First-principles data

compound & symmetry & method & remark & result \\
\hline
Sb3GaSe4Te2 & Cm & PET-OMAD-S+D3(BJ) (machine-learned potential) & doubtful: this method may have relaxed the cell to another structure than the given one & Hill-averaged shear modulus G_H 19.03 GPa; isotropic Young's modulus in the Voigt–Reuss–Hill (VRH) scheme 50.73 GPa \\
ScZr4Cd & Cmmm & DFT (PBEsol) & - & Hill-averaged shear modulus G_H 21.86 GPa; isotropic Young's modulus in the Voigt–Reuss–Hill (VRH) scheme 60.41 GPa; Hill-averaged Poisson ratio 0.382; longitudinal wave velocity of the polycrystalline aggregate 4.147 km/s; v_t (polycrystal) 1.815 km/s; Debye temperature from elastic wave velocities 218.5 K \\
SrPd2As2 & I4/mmm & PET-OMAD-S (machine-learned potential) & - & Hill-averaged shear modulus G_H 32.59 GPa; isotropic Young's modulus in the Voigt–Reuss–Hill (VRH) scheme 86.68 GPa; elastic stiffness coefficient c11 141.9 GPa; elastic stiffness coefficient c12 38.37 GPa; elastic stiffness coefficient c13 70.10 GPa; elastic stiffness coefficient c33 125.7 GPa \\
ordered LiGa0.5Al0.5Se2 & I-42m & DFT (PBEsol) & - & Hill-averaged shear modulus G_H 16.88 GPa; isotropic Young's modulus in the Voigt–Reuss–Hill (VRH) scheme 44.64 GPa; elastic stiffness coefficient c11 59.83 GPa; elastic stiffness coefficient c12 44.34 GPa; elastic stiffness coefficient c13 28.96 GPa \\
InGa3Al2P6 & P3m1 & PET-OMat-S (machine-learned potential) & - & Hill-averaged shear modulus G_H 43.49 GPa; isotropic Young's modulus in the Voigt–Reuss–Hill (VRH) scheme 109.0 GPa; elastic stiffness coefficient c11 135.1 GPa; elastic stiffness coefficient c12 48.83 GPa; elastic stiffness coefficient c13 33.94 GPa; elastic stiffness coefficient c33 160.4 GPa \\
Ga2Al3P3N2 & R3m & SevenNet-l3i5 (machine-learned potential) & - & Hill-averaged shear modulus G_H 40.47 GPa; isotropic Young's modulus in the Voigt–Reuss–Hill (VRH) scheme 105.8 GPa; elastic stiffness coefficient c11 136.4 GPa; elastic stiffness coefficient c12 63.30 GPa; elastic stiffness coefficient c13 56.89 GPa; elastic stiffness coefficient c33 210.0 GPa \\
YGaSe2 & Pm & MACE-MPA-0 (machine-learned potential) & - & Hill-averaged shear modulus G_H 32.34 GPa; isotropic Young's modulus in the Voigt–Reuss–Hill (VRH) scheme 82.26 GPa; Hill-averaged Poisson ratio 0.272; longitudinal wave velocity of the polycrystalline aggregate 4.251 km/s; v_t (polycrystal) 2.380 km/s; Debye temperature from elastic wave velocities 277.2 K \\
Ca2MoSeO8 & I-4 & DFT (PBEsol) & - & Hill-averaged shear modulus G_H 39.58 GPa; isotropic Young's modulus in the Voigt–Reuss–Hill (VRH) scheme 103.0 GPa; highest Gamma-point phonon wavenumber of the calculated cell 875.9 1/cm; formation energy referenced to the I41/a phases of CaMoO4 and CaSeO4 -4.041 meV per atom; Hill-averaged Poisson ratio 0.301; longitudinal wave velocity of the polycrystalline aggregate 5.734 km/s \\
Sr3AsBr3 & Pm-3m & PET-OMAD-S+D3(BJ) (machine-learned potential) & - & Hill-averaged shear modulus G_H 20.19 GPa; isotropic Young's modulus in the Voigt–Reuss–Hill (VRH) scheme 50.88 GPa; elastic stiffness coefficient c11 92.19 GPa; elastic stiffness coefficient c12 6.99 GPa; elastic stiffness coefficient c44 11.61 GPa; Hill-averaged Poisson ratio 0.260 \\
SrCaMg4Al2Sn2 & Amm2 & PET-MAD-S 1.6 (machine-learned potential) & - & Hill-averaged shear modulus G_H 25.57 GPa; isotropic Young's modulus in the Voigt–Reuss–Hill (VRH) scheme 63.28 GPa; Hill-averaged Poisson ratio 0.237; longitudinal wave velocity of the polycrystalline aggregate 4.748 km/s; v_t (polycrystal) 2.787 km/s; Debye temperature from elastic wave velocities 310.3 K \\
ZnTa2O6 & P42/mnm & SevenNet-0 (machine-learned potential) & - & Hill-averaged shear modulus G_H 74.44 GPa; isotropic Young's modulus in the Voigt–Reuss–Hill (VRH) scheme 196.5 GPa; elastic stiffness coefficient c11 231.3 GPa; elastic stiffness coefficient c12 153.8 GPa; elastic stiffness coefficient c13 137.9 GPa; elastic stiffness coefficient c33 324.8 GPa \\
Sr2Ag4AlPbGe2 & C2 & PET-MAD-S 1.6 (machine-learned potential) & - & Hill-averaged shear modulus G_H 28.67 GPa; isotropic Young's modulus in the Voigt–Reuss–Hill (VRH) scheme 73.62 GPa; highest Gamma-point phonon wavenumber of the calculated cell 265.1 1/cm; formation energy referenced to the Imm2 phases of SrAg2PbGe and SrAg2AlGe -10.75 meV per atom; Hill-averaged Poisson ratio 0.284; longitudinal wave velocity of the polycrystalline aggregate 3.656 km/s \\
YSc2AlN4 & Cmmm & DFT (PBEsol) & - & Hill-averaged shear modulus G_H 136.0 GPa; isotropic Young's modulus in the Voigt–Reuss–Hill (VRH) scheme 334.0 GPa; Hill-averaged Poisson ratio 0.228; longitudinal wave velocity of the polycrystalline aggregate 8.933 km/s; v_t (polycrystal) 5.300 km/s; Debye temperature from elastic wave velocities 780.4 K \\
CoPtW2P4 & P-3m1 & SevenNet-0 (machine-learned potential) & doubtful: it relaxed to a cell whose proportions differ from the given one's by over 8% & Hill-averaged shear modulus G_H 27.30 GPa; isotropic Young's modulus in the Voigt–Reuss–Hill (VRH) scheme 77.91 GPa; elastic stiffness coefficient c11 183.7 GPa; elastic stiffness coefficient c12 164.8 GPa; elastic stiffness coefficient c13 159.1 GPa; elastic stiffness coefficient c33 319.3 GPa \\
Sc3GaO & Pmmm & SevenNet-l3i5 (machine-learned potential) & - & Hill-averaged shear modulus G_H 30.77 GPa; isotropic Young's modulus in the Voigt–Reuss–Hill (VRH) scheme 82.43 GPa; total-energy difference E − E_Pm-3m 195.2 meV per atom; Hill-averaged Poisson ratio 0.340; longitudinal wave velocity of the polycrystalline aggregate 5.426 km/s; v_t (polycrystal) 2.674 km/s \\
ordered Cs0.5RbK0.5S & P-4m2 & BLYP & - & Hill-averaged shear modulus G_H 6.15 GPa; isotropic Young's modulus in the Voigt–Reuss–Hill (VRH) scheme 16.06 GPa; elastic stiffness coefficient c11 21.61 GPa; elastic stiffness coefficient c12 12.63 GPa; elastic stiffness coefficient c13 7.30 GPa; elastic stiffness coefficient c33 26.69 GPa \\
AgCuMgSiSe4 & I-4 & PET-OMat-S (machine-learned potential) & - & Hill-averaged shear modulus G_H 19.57 GPa; isotropic Young's modulus in the Voigt–Reuss–Hill (VRH) scheme 52.44 GPa; elastic stiffness coefficient c11 73.70 GPa; elastic stiffness coefficient c12 48.72 GPa; elastic stiffness coefficient c13 44.62 GPa; elastic stiffness coefficient c33 69.08 GPa \\
SrPd2SiAs & I4mm & SevenNet-0 (machine-learned potential) & - & Hill-averaged shear modulus G_H 27.45 GPa; isotropic Young's modulus in the Voigt–Reuss–Hill (VRH) scheme 75.18 GPa; elastic stiffness coefficient c11 140.3 GPa; elastic stiffness coefficient c12 62.93 GPa; elastic stiffness coefficient c13 81.87 GPa; elastic stiffness coefficient c33 129.1 GPa \\
LuZr2N3 & P-3m1 & PET-OMat-S (machine-learned potential) & - & Hill-averaged shear modulus G_H 144.6 GPa; isotropic Young's modulus in the Voigt–Reuss–Hill (VRH) scheme 354.3 GPa; elastic stiffness coefficient c11 394.9 GPa; elastic stiffness coefficient c12 116.4 GPa; elastic stiffness coefficient c13 129.2 GPa; elastic stiffness coefficient c33 393.9 GPa \\
ZnMnP & P4/nmm & MACE-MPA-0 (machine-learned potential) & - & Hill-averaged shear modulus G_H 48.43 GPa; isotropic Young's modulus in the Voigt–Reuss–Hill (VRH) scheme 129.8 GPa; elastic stiffness coefficient c11 191.9 GPa; elastic stiffness coefficient c12 89.35 GPa; elastic stiffness coefficient c13 101.9 GPa; elastic stiffness coefficient c33 262.3 GPa \\
NaAg2TlCl6 & R3 & WC & - & Hill-averaged shear modulus G_H 6.50 GPa; isotropic Young's modulus in the Voigt–Reuss–Hill (VRH) scheme 18.24 GPa; elastic stiffness coefficient c11 45.35 GPa; elastic stiffness coefficient c12 33.46 GPa; elastic stiffness coefficient c13 25.33 GPa \\
GaAl5N5As & Cm & PET-OMAD-S (machine-learned potential) & - & Hill-averaged shear modulus G_H 87.43 GPa; isotropic Young's modulus in the Voigt–Reuss–Hill (VRH) scheme 220.9 GPa; Hill-averaged Poisson ratio 0.263; theoretical Vickers hardness (H_v, empirical model) 13.20 GPa; longitudinal wave velocity of the polycrystalline aggregate 8.246 km/s; v_t (polycrystal) 4.675 km/s \\
Ga2AlBSb4 & P-42m & DFT (LDA) & - & Hill-averaged shear modulus G_H 38.13 GPa; isotropic Young's modulus in the Voigt–Reuss–Hill (VRH) scheme 95.73 GPa; elastic stiffness coefficient c11 104.3 GPa; elastic stiffness coefficient c12 46.93 GPa; elastic stiffness coefficient c13 46.82 GPa; elastic stiffness coefficient c33 97.68 GPa \\
Ba3Ga2O6 & I4/mmm & SevenNet-0 (machine-learned potential) & - & Hill-averaged shear modulus G_H 42.63 GPa; isotropic Young's modulus in the Voigt–Reuss–Hill (VRH) scheme 111.6 GPa; elastic stiffness coefficient c11 134.3 GPa; elastic stiffness coefficient c12 101.6 GPa; elastic stiffness coefficient c13 59.08 GPa; elastic stiffness coefficient c33 170.8 GPa \\